Simulation summary

compound & symmetry & case & method & remark & result \\
\hline
bare Mo(110) & - & tetrakis(dimethylamido)molybdenum adsorbed on a full inhibitor layer of acetylacetone (enol) (bound by Hacac → C5H7O2* + ½ H2; 3.3 per nm²), 1.54 nm² cell & transition-state theory on optB88-vdW//r2SCAN+rVV10 & not checked against measurements; with estimated vibrations & Arrhenius activation energy of molecular desorption at 250 °C 0.78 eV; log10(k$_{des}$/s⁻¹) for molecular desorption at 150 °C 9.3; log10(k$_{des}$/s⁻¹) for molecular desorption at 250 °C 11.1; log10(k$_{des}$/s⁻¹) for molecular desorption at 350 °C 12.3 \\
alpha-Al2O3 & R-3c & Ga on Al's site, charge -1, spin 1/2, about C3 symmetry, nucleus: O with 3 Al at 1.81 to 1.92 Å, 2.26 Å from the atom with the most spin, mean of 3 alike & DD-PBE0 on HSE06 geometries & this charge is never the stable one & isotropic hyperfine parameter a for ¹⁷O -52.8 MHz; A$_{dip}$(¹⁷O) (A∥ = A$_{iso}$ + 2A_dip) -5.53 MHz; oxygen-17 quadrupole coupling constant (QCC) 2.43 MHz; net unpaired spin inside the atomic Voronoi polyhedron 0.039 electrons \\
Al(CH$_{3}$CH(CH$_{2}$)CH$_{3}$)Br$_{2}$ fragment on the aluminum-terminated Al$_{3}$Ti(110) surface & - & - & detailed balance with unit sticking on RPBE//rev-vdW-DF2 & the same calculation in rev-vdW-DF2 missed its lab check on binding energies & log10 k$_{des}$(200 °C) in s⁻¹ 10.2; log10 k$_{des}$(300 °C) in s⁻¹ 11.5; log10 k$_{des}$(400 °C) in s⁻¹ 12.4 \\
a-InGaZnO$_{4}$ at a low density of 5.53 g/cm³ & - & H atom (of a hydroxyl; nearest O at 0.973 and 2.01 Å; its O has Zn at 1.93 Å (which has 4 O), Zn at 1.98 Å (5 O)) at interstitial H (charge -1; as a hydroxyl; nearest metals Zn at 2.4 Å, Zn at 2.6 Å, In at 2.8 Å, Zn at 3.2 Å and In at 3.3 Å) & DFT (r2SCAN) & such values missed their lab check, which had only other elements; a learned potential made the glass; metals trap two of the electrons, and in HSE06 such forms are almost never as stable as charge +1 & ²H quadrupolar coupling constant (C_Q) 0.272 MHz; EFG asymmetry parameter η 0.04 \\